Calculated properties

trigonal Ta3Mo3Al2C4 in P3m1 by PBE → density of electronic states g(E) within roughly 0.4 eV on either side of the Fermi level 0.486 states/eV per atom
orthorhombic Ti3MoAl8 in Imm2, Ga_Al defect (site 5 of 8), 12.5% Ga by PBE → density of electronic states g(E) within roughly 0.4 eV on either side of the Fermi level 0.550 states/eV per atom
hexagonal WN (tungsten mononitride) in P63/mmc by PBEsol → density of electronic states g(E) within roughly 0.4 eV on either side of the Fermi level 0.342 states/eV per atom
monoclinic ZrWAl6 in C2/m, Zr_Al^× defect (next to 8 Al, 2 W and 2 Zr), under +1% of biaxial strain in the (001) plane ({101} on the underlying tetragonal axes), 24-atom cell by PBEsol → density of electronic states g(E) within roughly 0.4 eV on either side of the Fermi level 0.287 states/eV per atom